Calculated properties

Calculations on La4O5S [P-3m1] (temperature: 300) with GGA-PBEsol yield a κ_L in the highest-conductivity direction (BTE, PBEsol, 300 K) of 3.22 W/m·K, a lowest directional κ_L at 300 K from the PBEsol phonon Boltzmann transport equation of 2.40 W/m·K, a ratio of κ_ph in the most conductive direction to that in the least conductive (300 K, Boltzmann equation, PBEsol) of 1.34, an average lattice thermal conductivity of the isotopically pure crystal at 300 K (BTE, PBEsol) of 2.95 W/m·K, a mean frequency-normalised phonon line width from PBEsol at 300 K of 3.5 % and an interband tunnelling share of κ_lat at 300 K (Boltzmann equation, PBEsol functional) of 9 %.
Calculations on half-Heusler TiPtGe [F-43m] with GW (G₀W₀@r2SCAN) yield a calculated bandgap of 1.20 eV.
With G₀W₀@r2SCAN (with r2SCAN's spin-orbit coupling added), we obtain for Cs2 O2 [Immm] a calculated spin-orbit-corrected G0W0 minimum direct gap of 4.00 eV and a calculated difference between the direct and fundamental band gaps (G0W0+SOC) of 0.05 eV.
In the lab, Ag1 I1 (iodyrite, P63mc) shows a size of the birefringence of 0.01 (single crystal, at 589 nm). In the lab, Ag1 I1 (phase not stated) shows a refractive index of 2.21 (at 589 nm). With r2SCAN, of the electrons alone, at long wavelengths, we obtain for Ag1 I1 [P63/mmc] a birefringence of 0.031 and a refr. index of 2.593.
Calculations on As1 Ba2 F2 Mn2 Sb1 [Pmma] with r²SCAN yield an electron effective mass m* of 2.32 m0.
With r²SCAN, we obtain for Lu1 Os2 Si2 [I4/mmm] an average volume per atom of 16.3 Å3/atom.
Calculations on Ho1 I1 O1 [P4/nmm] with r2SCAN+D4 yield an average volume per atom of 23.5 Å3/atom.
Calculations on Cl4 Zr1 [P21/c] with r2SCAN+rVV10 (remark: without LO-TO splitting) yield a highest Γ-point phonon frequency of 385 cm⁻¹.